- OS3Zn4 in P-43m: DD-r2SCANH with spin-orbit coupling theoretical band gap 2.8 eV
- GaIn2Se4Tl in I222: DFT (r2SCAN) volume 28 Å³/atom
- GeRhSc in Pnma, neutral V(Rh), Rh-rich regime: DFT (r2SCAN) formation energy 2.6 eV
- Gd2Mo3O12 in C2/c, (021) surface: DFT (r2SCAN) (remark: perhaps lowered by a distortion) surface energy 0.6 J/m2
- Cu2In2MgS5 in C222_1: hybrid DFT (HSE06) theoretical least direct gap 1.60 eV, theoretical band gap with spin-orbit coupling 1.59 eV
- antiperovskite Mn3NRh, (210) surface: DFT (r2SCAN) surface energy 1.9 J/m2
- Sb5Sc6Se in C2/m: r2SCAN+rVV10 volume 24 Å³/atom
- Fe(C2H2N9)2·4H2O in P2_1/c: r2SCAN+rVV10 density 2.05 g/cm³, energy above competing phases 227 meV/atom, cohesive energy 4.36 eV/atom
- Co7Si16Bi in Fm-3m: DFT (r2SCAN) density 5.45 g/cm³, energy above competing phases 178 meV/atom, cohesive energy 4.76 eV/atom, states at Fermi level 0.16 per eV per atom
- SiWZr in Pnma, (112) surface: DFT (r2SCAN) surface energy 2.5 J/m2
- Pd2Te in Pnma: DFT (r2SCAN) shear modulus 12 GPa, Young's modulus 34 GPa
- hexagonal B2Mg, (0001) surface: DFT (r2SCAN) adsorption energy of whole N2 in r2SCAN -0.36 eV
- Ca16RuSi7O32 in P1, (010) surface: DFT (r2SCAN) surface energy 1.0 J/m2
- rock salt NY: DFT (r2SCAN) theoretical band gap 0.6 eV [experiment: band gap 1.5 eV]
- MoO12Y6 in R-3, (0001) surface: r2SCAN+rVV10 surface energy 1.0 J/m2
- Ba3MgO in Pm-3m, (211) surface: r2SCAN+rVV10 surface energy 0.5 J/m2